First-principles data

We ran DFT-r2SCAN on TlLuBeF6 (P21/m) and found that its m*h,a is 1.9 m_0, its mh* (∥ b) is 2.3 m_0 and its effective hole mass along the ab-plane normal is 34 m_0.

We ran r²SCAN+U+rVV10 on TlCoMnCl6 (P1) and found that its effective mass of holes at 20° to the c-axis is 0.76 m_0, its hole effective mass mh* at 9° from [010] is 1.2 m_0 and its effective mass of holes at 18° to the bc-plane normal is 1.5 m_0.

When Cs2RbPaS4 (P2/m) is calculated with r²SCAN+rVV10, the effective mass of holes at 19° to the c-axis is 1.1 m_0, the mh* (∥ b) is 1.2 m_0 and the effective mass of holes at 19° to the bc-plane normal is 2.1 m_0.

When lead phosphate (C2/c) is calculated with DFT-r2SCAN, the mh* (∥ b) is 1.1 m_0, the hole effective mass along a direction 13° from [101] is 1.3 m_0 and the m*h (∥ [10−1]) is 7.7 m_0.

We ran DFT-r2SCAN on Ba3In2O5F2 (I4/mmm) and found that its hole eff. mass (ab plane) is 0.55 m_0.

When AsOBr (C2) is calculated with r²SCAN+rVV10, the m*h (∥ [10−1]) is 0.56 m_0, the mh* (∥ b) is 1.3 m_0 and the hole effective mass at 26° from the normal to the ab plane is 8.7 m_0.

We ran r²SCAN+rVV10 on Co(C10H8N2)(C2O4) (C2) and found that its mh* (∥ b) is 1.7 m_0.

When C10H18O7 (P21) is calculated with r²SCAN+rVV10, the mh* (∥ b) is 14 m_0 and the m*h,a is 36 m_0.

When Fr(O2)4 (Immm) is calculated with DFT-r2SCAN, the mh* (∥ c) is 16 m_0, the mh* (∥ b) is 19 m_0 and the m*h,a is 29 m_0.

When La5GaTe8 (I-4) is calculated with r²SCAN+rVV10, the hole eff. mass (ab plane) is 0.53 m_0 and the mh* (∥ c) is 26 m_0.

We ran r²SCAN+rVV10 on C15H10N2OS (P-1) and found that its m*h (∥ [1−10]) is 1.4 m_0.

We ran r²SCAN+rVV10 on benzenesulfonamide (Pc) and found that its mh* (∥ b) is 0.98 m_0 and its m*h,a is 6.6 m_0.

When RbVWO6 (P312) is calculated with DFT-r2SCAN, the hole eff. mass (ab plane) is 1.6 m_0 and the mh* (∥ c) is 1.8 m_0.

When BaLaMnNbO6 (P1) is calculated with r²SCAN+U, the hole effective mass along a direction 6° from [110] is 3.0 m_0, the hole effective mass along a direction 7° from [1−10] is 5.5 m_0 and the hole effective mass at 3° from the normal to the ab plane is 38 m_0.

We ran DFT-r2SCAN on Cs3SbF8 (P63mc) and found that its mh* (∥ c) is 4.9 m_0.

We ran r²SCAN+rVV10 on FrDyCdSe3 (Cmcm) and found that its m*h,a is 0.36 m_0, its mh* (∥ c) is 1.4 m_0 and its mh* (∥ b) is 4.5 m_0.

We ran DFT-r2SCAN on BaLuCuSe2S (Cmcm) and found that its m*h,a is 0.41 m_0, its mh* (∥ b) is 1.4 m_0 and its mh* (∥ c) is 1.4 m_0.

We ran r²SCAN+rVV10 on C6H15Cl3N3Sc (P21/m) and found that its effective mass of holes at 11° to the a-axis is 3.1 m_0, its mh* (∥ b) is 7.9 m_0 and its hole effective mass at 11° from the normal to the ab plane is 7.9 m_0.

We ran r²SCAN+rVV10 on MgSe2O6F2 (P-3) and found that its hole eff. mass (ab plane) is 6.1 m_0 and its mh* (∥ c) is 41 m_0.

When Ba2ScWO6 (R-3m) is calculated with r²SCAN+U, the hole eff. mass (ab plane) is 3.0 m_0 and the mh* (∥ c) is 2.0 m_0.

We ran r²SCAN+rVV10 on RbAs2Se4 (P-1) and found that its hole effective mass mh* at 7° from [010] is 0.63 m_0, its hole effective mass along a direction 22° from [101] is 1.4 m_0 and its hole effective mass along a direction 13° from [10−1] is 2.6 m_0.

We ran DFT-r2SCAN on CuAu3F9 (C2221) and found that its mh* (∥ b) is 4.8 m_0, its m*h,a is 5.9 m_0 and its mh* (∥ c) is 6.0 m_0.

When TlGeBrF2 (P21/m) is calculated with r²SCAN+rVV10, the effective mass of holes at 11° to the a-axis is 0.48 m_0, the hole effective mass at 11° from the normal to the ab plane is 1.3 m_0 and the mh* (∥ b) is 1.7 m_0.

We ran r²SCAN+rVV10 on C9H20Br5N (I-4) and found that its hole eff. mass (ab plane) is 3.9 m_0 and its mh* (∥ c) is 2.0 m_0.

When C17H13AgClN3S (P-1) is calculated with r²SCAN+rVV10, the mh* (∥ c) is 4.8 m_0.

We ran r²SCAN+U on SrCr3O(PO4)3 (P21/m) and found that its mh* (∥ b) is 3.3 m_0.

When K3MoH8 (I-42m) is calculated with DFT-r2SCAN, the hole eff. mass (ab plane) is 44 m_0 and the mh* (∥ c) is 26 m_0.

When Li2BaAs2 (I4/mmm) is calculated with DFT-r2SCAN, the hole eff. mass (ab plane) is 0.52 m_0 and the mh* (∥ c) is 0.40 m_0.

We ran r²SCAN+rVV10 on Rb4CdBr6 (R-3c) and found that its hole eff. mass (ab plane) is 5.7 m_0 and its mh* (∥ c) is 16 m_0.

We ran r²SCAN+rVV10 on PbSnTe2 (R3m) and found that its hole eff. mass (ab plane) is 0.36 m_0 and its mh* (∥ c) is 0.31 m_0. Experimentally, Pb0.50Sn0.50Te (alloy) has a hole mass of 0.385 m_e (4.5e+20 carriers per cm³, 77 K, electric susceptibility mass, p-type, infrared reflectivity). Experimentally, Pb0.50Sn0.50Te (alloy, NaCl type, Fm-3m) has a hole mass of 0.385 m_e (4.5e+20 carriers per cm³, 77 K, susceptibility mass, p-type, Drude fit, infrared reflectivity).

We ran DFT-r2SCAN on BaTe3O7 (P21/c) and found that its effective mass of holes at 8° to the bc-plane normal is 12 m_0, its mh* (∥ b) is 14 m_0 and its effective mass of holes at 8° to the c-axis is 24 m_0.

When Cr4V2O9 (P-3c1) is calculated with r²SCAN+U, the hole eff. mass (ab plane) is 30 m_0 and the mh* (∥ c) is 17 m_0.